Crystal	Symmetry	Case	Theory	Remark	Surface energy [J/m²]
Sc₅Se₆S₂(010) slab	P2₁, #4	-	r²SCAN	-	0.30
Mo₂Be₃Si (molybdenum beryllium silicide)	P4₃32, #212	(221) slab	r²SCAN	-	2.67
CoNi₂CuGa₆ intermetallic	P3m1, #156	(01-11) slab, no spin	r²SCAN	-	1.38
Ba₃Sc₄O₉ (barium scandium oxide)	R-3, #148	(01-12) slab	r2SCAN+rVV10	-	1.12
La2NiCu2	C2/m	(11-3) surface, no spin	r²SCAN	-	0.94
La₈GaAl₇O₂₄ (lanthanum gallium aluminum oxide)	Pm-3m, #221	(211) slab	r²SCAN	-	1.94
Th₃Pt₄ intermetallic	R-3, #148	(41-50) slab	r²SCAN	-	1.29
Sr24HfOsW6N32	P1	(010) surface	r²SCAN	may be polar	0.93